Relaxed structures from a DFT study of CH3CHCH2 adsorbed on Al/Cu-terminated η2-CuAl(001) (axes b < c < a)

They can include metastable forms and reference structures, such as a clean host or a free molecule. Learned potentials proposed many of the starting structures, and made any amorphous part.

A slab (Al60C3Cu55H6), relaxed in rev-vdW-DF2 with the first 80 atoms held:
124
Lattice="11.861 0 0 -5.7262 10.3872 0 0 0 27.5" pbc="T T F"
Al 3.222 1.439 6
Cu 5.719 1.651 6.026
Al -0.295 3.516 6
Cu 2.202 3.728 6.026
Al 8.048 5.594 6
Cu -1.315 5.806 6.026
Al 4.531 7.671 6
Cu 7.028 7.883 6.026
Al 1.013 9.749 6
Cu 3.511 9.961 6.026
Al 8.217 1.863 6.053
Al 4.699 3.94 6.053
Al 1.182 6.018 6.053
Al -2.335 8.095 6.053
Al 6.008 10.173 6.053
Cu 1.074 1.818 7.314
Cu 9.417 3.895 7.314
Cu 5.9 5.973 7.314
Cu 2.382 8.05 7.314
Cu -1.135 10.128 7.314
Cu 10.333 1.429 7.399
Cu 6.815 3.507 7.399
Cu 3.298 5.584 7.399
Cu -0.219 7.662 7.399
Cu -3.737 9.739 7.399
Al 5.745 1.694 8.638
Al 2.228 3.772 8.638
Al -1.29 5.849 8.638
Al 7.054 7.926 8.638
Al 3.536 10.004 8.638
Al 2.954 0.985 8.86
Al -0.563 3.063 8.86
Al 7.78 5.14 8.86
Al 4.263 7.217 8.86
Al 0.745 9.295 8.86
Al 0.163 0.276 9.083
Al 8.507 2.353 9.083
Al 4.989 4.431 9.083
Al 1.472 6.508 9.083
Al -2.046 8.586 9.083
Cu 7.436 0.541 10.321
Cu 3.919 2.618 10.321
Cu 0.401 4.696 10.321
Cu -3.116 6.773 10.321
Cu 5.227 8.851 10.321
Cu 4.834 0.152 10.406
Cu 1.317 2.229 10.406
Cu -2.201 4.307 10.406
Cu 6.143 6.384 10.406
Cu 2.625 8.462 10.406
Al 9.552 0.107 11.668
Cu 0.189 0.319 11.694
Al 2.686 0.531 11.72
Al 6.035 2.185 11.668
Cu 8.532 2.397 11.694
Al -0.832 2.608 11.72
Al 2.517 4.262 11.668
Cu 5.015 4.474 11.694
Al 7.512 4.686 11.72
Al -1 6.34 11.668
Cu 1.497 6.551 11.694
Al 3.995 6.763 11.72
Al -4.518 8.417 11.668
Cu -2.02 8.629 11.694
Al 0.477 8.841 11.72
Cu 7.404 0.486 12.982
Cu 3.886 2.564 12.982
Cu 0.369 4.641 12.982
Cu -3.148 6.718 12.982
Cu 5.195 8.796 12.982
Cu 4.802 0.097 13.067
Cu 1.284 2.175 13.067
Cu -2.233 4.252 13.067
Cu 6.111 6.33 13.067
Cu 2.593 8.407 13.067
Al 0.214 0.362 14.305
Al 8.557 2.44 14.305
Al 5.04 4.517 14.305
Al 1.523 6.595 14.305
Al -1.995 8.672 14.305
Al 5.786 1.758 14.529
Al 2.272 3.838 14.53
Al -1.231 5.922 14.516
Al 3.578 10.071 14.527
Al 7.041 7.948 14.607
Al 2.988 1.034 14.73
Al 7.826 5.149 14.721
Al 4.248 7.278 14.742
Al -0.533 3.109 14.752
Al 0.765 9.337 14.754
Cu -2.897 7.178 16.044
Cu -3.779 9.601 15.991
Cu 10.249 1.289 16.066
Cu 6.723 3.362 16.07
Cu 3.225 5.444 16.073
Cu -0.349 7.548 16.091
Cu 7.679 0.964 16.173
Cu 4.189 3.059 16.184
Cu 0.656 5.132 16.168
Cu 5.51 9.273 16.181
Al 0.59 0.955 17.109
Al 8.921 3.068 17.113
Al 5.456 5.211 17.119
Al 1.882 7.217 17.11
Cu 3.028 1.12 17.213
Cu 7.88 5.301 17.203
Cu 4.381 7.386 17.24
Al 5.448 1.196 17.255
Cu -0.475 3.216 17.252
Al 2 3.374 17.295
Al -1.532 5.496 17.285
Cu 0.802 9.418 17.257
Al 3.31 9.611 17.3
Al 6.958 7.679 17.64
Al -1.804 9.093 17.588
C -4.098 8.407 19.341
H -2.182 7.422 19.448
C -2.566 8.461 19.367
H -4.511 9.432 19.433
H 7.37 7.839 20.208
C -2.027 9.276 20.548
H -2.331 10.334 20.469
H -0.926 9.252 20.6
H -2.418 8.898 21.51

A slab (Al60C3Cu55H6), relaxed in rev-vdW-DF2 with the first 80 atoms held:
124
Lattice="11.861 0 0 -5.7262 10.3872 0 0 0 27.5" pbc="T T F"
Al 3.222 1.439 6
Cu 5.719 1.651 6.026
Al -0.295 3.516 6
Cu 2.202 3.728 6.026
Al 8.048 5.594 6
Cu -1.315 5.806 6.026
Al 4.531 7.671 6
Cu 7.028 7.883 6.026
Al 1.013 9.749 6
Cu 3.511 9.961 6.026
Al 8.217 1.863 6.053
Al 4.699 3.94 6.053
Al 1.182 6.018 6.053
Al -2.335 8.095 6.053
Al 6.008 10.173 6.053
Cu 1.074 1.818 7.314
Cu 9.417 3.895 7.314
Cu 5.9 5.973 7.314
Cu 2.382 8.05 7.314
Cu -1.135 10.128 7.314
Cu 10.333 1.429 7.399
Cu 6.815 3.507 7.399
Cu 3.298 5.584 7.399
Cu -0.219 7.662 7.399
Cu -3.737 9.739 7.399
Al 5.745 1.694 8.638
Al 2.228 3.772 8.638
Al -1.29 5.849 8.638
Al 7.054 7.926 8.638
Al 3.536 10.004 8.638
Al 2.954 0.985 8.86
Al -0.563 3.063 8.86
Al 7.78 5.14 8.86
Al 4.263 7.217 8.86
Al 0.745 9.295 8.86
Al 0.163 0.276 9.083
Al 8.507 2.353 9.083
Al 4.989 4.431 9.083
Al 1.472 6.508 9.083
Al -2.046 8.586 9.083
Cu 7.436 0.541 10.321
Cu 3.919 2.618 10.321
Cu 0.401 4.696 10.321
Cu -3.116 6.773 10.321
Cu 5.227 8.851 10.321
Cu 4.834 0.152 10.406
Cu 1.317 2.229 10.406
Cu -2.201 4.307 10.406
Cu 6.143 6.384 10.406
Cu 2.625 8.462 10.406
Al 9.552 0.107 11.668
Cu 0.189 0.319 11.694
Al 2.686 0.531 11.72
Al 6.035 2.185 11.668
Cu 8.532 2.397 11.694
Al -0.832 2.608 11.72
Al 2.517 4.262 11.668
Cu 5.015 4.474 11.694
Al 7.512 4.686 11.72
Al -1 6.34 11.668
Cu 1.497 6.551 11.694
Al 3.995 6.763 11.72
Al -4.518 8.417 11.668
Cu -2.02 8.629 11.694
Al 0.477 8.841 11.72
Cu 7.404 0.486 12.982
Cu 3.886 2.564 12.982
Cu 0.369 4.641 12.982
Cu -3.148 6.718 12.982
Cu 5.195 8.796 12.982
Cu 4.802 0.097 13.067
Cu 1.284 2.175 13.067
Cu -2.233 4.252 13.067
Cu 6.111 6.33 13.067
Cu 2.593 8.407 13.067
Al 0.214 0.362 14.305
Al 8.557 2.44 14.305
Al 5.04 4.517 14.305
Al 1.523 6.595 14.305
Al -1.995 8.672 14.305
Al 5.787 1.758 14.528
Al 2.273 3.836 14.531
Al -1.227 5.931 14.506
Al 3.578 10.069 14.528
Al 7.042 7.947 14.608
Al 2.988 1.031 14.728
Al 7.826 5.151 14.718
Al 4.25 7.279 14.744
Al -0.533 3.109 14.751
Al 0.763 9.337 14.757
Cu -3.779 9.6 15.997
Cu 10.247 1.29 16.064
Cu 6.724 3.362 16.068
Cu 3.226 5.445 16.072
Cu -2.893 7.182 16.057
Cu -0.35 7.545 16.1
Cu 7.679 0.963 16.175
Cu 4.19 3.059 16.186
Cu 0.66 5.13 16.164
Cu 5.513 9.274 16.186
Al 0.591 0.961 17.099
Al 8.919 3.067 17.119
Al 5.456 5.212 17.116
Al 1.885 7.217 17.109
Cu 3.028 1.119 17.209
Cu 7.877 5.303 17.196
Cu 4.385 7.386 17.243
Al 5.447 1.191 17.25
Cu -0.475 3.215 17.252
Al 2.001 3.374 17.296
Al -1.53 5.484 17.256
Cu 0.801 9.417 17.261
Al 3.31 9.611 17.302
Al -1.813 9.083 17.598
Al 6.972 7.683 17.651
C -4.119 8.41 19.38
C -2.587 8.577 19.419
H -2.148 6.437 19.537
H -4.623 9.386 19.507
H -2.335 9.474 20.021
C -1.899 7.379 20.07
H -0.801 7.474 20.087
H 7.397 7.772 20.217
H -2.245 7.228 21.109

A slab (Al60C3Cu55H6), relaxed in rev-vdW-DF2 with the first 80 atoms held:
124
Lattice="11.861 0 0 -5.7262 10.3872 0 0 0 27.5" pbc="T T F"
Al 3.222 1.439 6
Cu 5.719 1.651 6.026
Al -0.295 3.516 6
Cu 2.202 3.728 6.026
Al 8.048 5.594 6
Cu -1.315 5.806 6.026
Al 4.531 7.671 6
Cu 7.028 7.883 6.026
Al 1.013 9.749 6
Cu 3.511 9.961 6.026
Al 8.217 1.863 6.053
Al 4.699 3.94 6.053
Al 1.182 6.018 6.053
Al -2.335 8.095 6.053
Al 6.008 10.173 6.053
Cu 1.074 1.818 7.314
Cu 9.417 3.895 7.314
Cu 5.9 5.973 7.314
Cu 2.382 8.05 7.314
Cu -1.135 10.128 7.314
Cu 10.333 1.429 7.399
Cu 6.815 3.507 7.399
Cu 3.298 5.584 7.399
Cu -0.219 7.662 7.399
Cu -3.737 9.739 7.399
Al 5.745 1.694 8.638
Al 2.228 3.772 8.638
Al -1.29 5.849 8.638
Al 7.054 7.926 8.638
Al 3.536 10.004 8.638
Al 2.954 0.985 8.86
Al -0.563 3.063 8.86
Al 7.78 5.14 8.86
Al 4.263 7.217 8.86
Al 0.745 9.295 8.86
Al 0.163 0.276 9.083
Al 8.507 2.353 9.083
Al 4.989 4.431 9.083
Al 1.472 6.508 9.083
Al -2.046 8.586 9.083
Cu 7.436 0.541 10.321
Cu 3.919 2.618 10.321
Cu 0.401 4.696 10.321
Cu -3.116 6.773 10.321
Cu 5.227 8.851 10.321
Cu 4.834 0.152 10.406
Cu 1.317 2.229 10.406
Cu -2.201 4.307 10.406
Cu 6.143 6.384 10.406
Cu 2.625 8.462 10.406
Al 9.552 0.107 11.668
Cu 0.189 0.319 11.694
Al 2.686 0.531 11.72
Al 6.035 2.185 11.668
Cu 8.532 2.397 11.694
Al -0.832 2.608 11.72
Al 2.517 4.262 11.668
Cu 5.015 4.474 11.694
Al 7.512 4.686 11.72
Al -1 6.34 11.668
Cu 1.497 6.551 11.694
Al 3.995 6.763 11.72
Al -4.518 8.417 11.668
Cu -2.02 8.629 11.694
Al 0.477 8.841 11.72
Cu 7.404 0.486 12.982
Cu 3.886 2.564 12.982
Cu 0.369 4.641 12.982
Cu -3.148 6.718 12.982
Cu 5.195 8.796 12.982
Cu 4.802 0.097 13.067
Cu 1.284 2.175 13.067
Cu -2.233 4.252 13.067
Cu 6.111 6.33 13.067
Cu 2.593 8.407 13.067
Al 0.214 0.362 14.305
Al 8.557 2.44 14.305
Al 5.04 4.517 14.305
Al 1.523 6.595 14.305
Al -1.995 8.672 14.305
Al 5.787 1.789 14.506
Al 2.262 3.842 14.532
Al -1.254 5.916 14.528
Al 7.091 7.994 14.528
Al 3.56 10.004 14.608
Al -0.539 3.115 14.728
Al 4.323 7.236 14.744
Al 0.732 9.34 14.718
Al 2.98 1.034 14.751
Al 7.808 5.176 14.757
Cu 10.231 1.325 15.997
Cu 7.687 0.934 16.057
Cu 6.776 3.336 16.101
Cu 3.211 5.454 16.072
Cu -0.302 7.512 16.068
Cu -3.818 9.597 16.064
Cu 4.174 3.055 16.165
Cu 0.656 5.146 16.186
Cu -2.864 7.19 16.174
Cu 5.459 9.306 16.186
Al 0.556 0.982 17.099
Al 5.41 5.136 17.108
Al 1.93 7.295 17.116
Al -1.621 9.291 17.119
Cu -0.481 3.192 17.209
Cu 4.351 7.407 17.243
Cu 0.841 9.458 17.197
Cu 3.045 1.136 17.252
Al 5.541 1.308 17.257
Al 1.989 3.381 17.297
Cu 7.86 5.248 17.261
Al -1.586 5.346 17.25
Al 6.818 7.539 17.302
Al 8.829 2.798 17.599
Al 3.362 9.816 17.651
C 9.352 0.453 19.381
C 8.762 1.878 19.421
H 10.449 0.48 19.51
H 6.673 1.241 19.54
H 9.429 2.53 20.02
C 7.382 1.906 20.075
H 6.942 2.916 20.097
H 3.232 10.23 20.217
H 7.416 1.526 21.113
